Calculated properties

Calculations on a free-standing (100) film of 6 cation layers cut from polar orthorhombic (Pca21) Hf0.5Zr0.5O2 (polar axis c, Hf and Zr in alternate planes, at -3% biaxial strain, bare) with r2SCAN+rVV10 (remark: not checked against measurements) yield a mean bond length of oxygen with 2 cation neighbours on the negatively polarised face of 2.00 angstrom, an average Bader charge of 2-fold cation-coordinated oxygen at the negatively polarized surface of -1.26 e, a mean bond length of oxygen with 3 cation neighbours on the negatively polarised face of 2.05 angstrom, an average Bader charge of 3-fold cation-coordinated oxygen at the negatively polarized surface of -1.29 e, a mean bond length of oxygen with 4 cation neighbours on the negatively polarised face of 2.20 angstrom and an average Bader charge of 4-fold cation-coordinated oxygen at the negatively polarized surface of -1.34 e.